Calculated properties

Q: What does MACE-MPA-0 (machine-learned potential) give for tetragonal InMn₂Rh₃ (space group P4/mmm, No. 123) (+1.6% strain along [001], no Poisson relaxation)?
A: The strain energy per atom is 2.709 meV per atom and the uniaxial stress (tension positive) is 3.511 GPa.

Task: estimate the DFT-PBEsol result for a free-standing 2D crystal of Ge₂SeTe (uniaxially strained by +3% along a shortest lattice vector, transverse dimensions unchanged).
Answer: strain energy per atom 5.906 meV per atom and uniaxial stress (tension positive) 1.495 N/m

Task: estimate the r2SCAN+D3(BJ) result for rhombohedral In₃GaTe₂Se₂ (space group R3m, No. 160) (+1.2% equibiaxial strain in (0001)).
Answer: strain energy per atom 2.024 meV per atom and half-trace of the in-plane stress tensor (compression negative) 0.878 GPa

Task: estimate the DFT-PBEsol result for monoclinic NaGaCl₃Br (space group Cm, No. 8) (under uniaxial strain of -1.2% in the [010] direction).
Answer: strain energy per atom 0.438 meV per atom and uniaxial stress (tension positive) -0.111 GPa